A neutral B interstitial in Zr6C5 (C2/m) (33-atom cell) was studied in LDA, where its DOS within ~0.4 eV of EF equals 0.291 states/eV per atom. The (1 0 0) surface of Fr2RbNbTe4 (I-42m) (d_slab = 13.8 Å) was studied in BEEF-vdW (remark: doubtful: the cells may differ in a second way, such as a distortion that only some of them made, so their differences needn't come from the stated change), where its ionization energy equals 4.96 eV. NbVNi6 (P-6m2) was studied in HSE06, where its heat of formation equals -0.14 eV atom⁻¹. Within GAM, the (11-20) surface of RuNi2Cu (R3m) (d_slab = 6.4 Å) (remark: doubtful: it includes the strain energy of another functional's geometry) is found to have an E_surf of 2.18 J/m². Within PET-OMat-S (machine-learned potential), Ti2WCu4Al (P21/m) is found to have a Hill-averaged shear modulus GH of 36.76 GPa, an isotropic Young's modulus in the Voigt–Reuss–Hill (VRH) scheme of 101.2 GPa, a ν (Hill average) of 0.377, a longitudinal wave velocity of the polycrystalline aggregate of 4.748 km/s, a polycrystalline transverse sound velocity of 2.112 km/s and a ΘD (elastic) of 293.5 K. Within PBEsol, the (10-11) surface of V7W6 (R-3m) (12.6 Å film) is found to have a WF of 4.35 eV. Within r2SCAN+rVV10, a neutral Mg vacancy (next to 10 Ga and 2 Mg) in Mg3Ga13 (Amm2) (32-atom supercell) (remark: doubtful) is found to have a DOS within ~0.4 eV of EF of 0.383 states/eV per atom. Within r2SCAN+rVV10, HfZrN2O (I4mm) (remark: doubtful: it includes the strain energy of another functional's geometry) is found to have a ΔE_mix vs. I4/mmm Zr2N2O and I4/mmm Hf2N2O of 1.479 meV atom⁻¹. Mn substituting for Ti in ilmenite NiTiO3 (R-3) (25% Mn) was studied in HSE06 (remark: not the ground state), where its theoretical largest eigenvalue gap in the neighborhood of the Fermi level equals 3.506 eV, its theoretical energy of the lowest unoccupied state relative to the highest occupied state equals 3.506 eV and its total spin moment ms of the cell equals 11 μB. Mg replacing Ni in MnNiN2 (I-42d) (1-in-8 replacement) was studied in SevenNet-0 (machine-learned potential), where its energy of substitution equals -1.23 eV. Within HISS, the (10-10) surface of Sc3Zn4Si2 (P-62m) (22.2 Å film) is found to have a DOS within ~0.2 eV of EF of 0.257 states/eV per atom. The (1 1 0) surface of Ti2FeIr (Fm-3m) (d_slab = 6.4 Å) was studied in LDA, where its DOS within ~0.2 eV of EF equals 0.856 states/eV per atom, its spin polarization around the Fermi energy equals -4.84 % and its largest local magnetic moment (spin contribution) equals 0.300 μB. Within r2SCAN, Ni substituting for Fe in MnFe2Co9 (P4/mmm) (12.5% Ni) is found to have a DOS within ~0.4 eV of EF of 0.716 states/eV per atom, a spin polarization around the Fermi energy of -63.45 %, a total spin moment ms of the cell of 99.61 μB and a largest local magnetic moment (spin contribution) of 3.624 μB. P substituting for S in BaIn2S2Se2 (Cccm) (1 in 8) was studied in r2SCAN, where its total spin moment ms of the cell equals 1 μB and its largest local magnetic moment (spin contribution) equals 0.518 μB. Within r2SCAN+SOC, Zn replacing Mg in MgLaNi2P2 (P-3m1) (1-in-4 replacement) is found to have an energy of substitution of 0.78 eV. YPt2GaSi (P4/nmm) was studied in r2SCAN, where its volume equals 17.7 Å³/atom.